Simulation summary

1. cubic CoAl12 [Im-3, No. 204]: DFT (PBEsol) DOS within ~0.4 eV of EF 0.402 states/eV per atom